Simulation summary

Q: What does r²SCAN give for orthorhombic Zn2CdSe3 (space group Cmc21)?
A: The volume is 24.6 Å³ per atom.

Task: estimate the PET-OMAD-S (machine-learned potential) result for trigonal ordered GaP0.5As0.5 (space group P3m1).
Answer: lowest optical phonon at the zone centre (negative if imaginary) 59.16 cm⁻¹

Q: What does PBEsol give for tetragonal BaPb2Sn3O9 (space group P4/mmm) (+1.5% strain applied along the [110] axis)?
A: The volume is 13.8 Å³ per atom.

Task: estimate the PBEsol result for Au2NiAg (space group F-43m) (at 10 GPa).
Answer: volume 14.8 Å³ per atom

Task: estimate the r²SCAN result for trigonal ordered MoSe1.5Te0.5 (space group P3m1) (+1% biaxial strain in (0001), no Poisson relaxation).
Answer: hole mass (harmonic mean over directions) 0.992 m_e

Task: estimate the PBE0 result for trigonal MgCdZnO3 (space group P3m1).
Answer: calculated band gap 2.70 eV

Q: What does GFN1-xTB (tight binding) give for 4H-germanium (biaxially strained by -3% in the (10-10) plane)?
A: The lowest optical phonon at the zone centre (negative if imaginary) is 38.91 cm⁻¹.

Q: What does r²SCAN give for TiTaWVC2 (space group Pm) (+2.25% uniaxial strain along [100])?
A: The lattice constant a is 5.324 Å, the lattice constant b is 3.011 Å, the lattice constant c is 9.468 Å, the density is 10.67 g/cm³, the mean distance to the nearest neighbour is 2.108 Å and the shortest distance from V to its first shell of neighbours is 2.067 Å.

Q: What does PBEsol give for ferroelectric lithium metaniobate (space group R3c)?
A: The lattice constant a is 5.134 Å, the lattice constant c is 13.83 Å, the density is 4.667 g/cm³, the mean distance to the nearest neighbour is 1.917 Å, the shortest distance from Li to its first shell of neighbours is 2.050 Å and the longest distance from Li to its first shell of neighbours is 2.239 Å.
Experiment gives it a = 5.148 Å (trigonal, single crystal) and a density of 4700 kg/m³, or 4.7 g/cm³ (single crystal, trigonal 3m).

Q: What does LDA give for hexagonal SbPbS2 (space group P63/mmc) (remark: without LO-TO splitting)?
A: The highest zone-center phonon frequency is 316 cm⁻¹.

Task: estimate the PBE result for hexagonal Tm3Fe13C2 (space group P6/mmm).
Answer: lattice constant a 5.011 Å and lattice constant c 10.72 Å

Task: estimate the PBEsol result for cubic strontium titanium oxide (+2% strain applied along the [110] axis).
Answer: density 5.098 g/cm³, mean distance to the nearest neighbour 2.109 Å, shortest distance from Ti to its first shell of neighbours 1.940 Å, longest distance from Ti to its first shell of neighbours 1.963 Å and mean transverse strain -0.460 %
As measured, unstrained SrTiO3 (cubic perovskite, Pm-3m) has a density of 5.118 g/cm³ (ceramic, X-ray (theoretical) density from measured unit cell volume, X-ray diffraction).

Task: estimate the SevenNet-l3i5 (machine-learned potential) result for tetragonal Sr3NbZr2O9 (space group P4/mmm).
Answer: formation energy -3.03 eV per atom

Task: estimate the PBEsol result for LiInTe2 (space group R3m).
Answer: formation energy -0.51 eV per atom

Q: What does MACE-MPA-0 (machine-learned potential) give for cubic Ga4PN3 (space group P-43m)?
A: The volume is 13.8 Å³ per atom.

Task: estimate the PBE result for monoclinic ordered In0.5Ga0.5As (space group Cm) (uniaxial strain ∥ [100]: +2.4%, transverse dimensions constant).
Answer: energy relative to the unstrained cell 4.563 meV/atom and uniaxial stress, positive in tension 2.319 GPa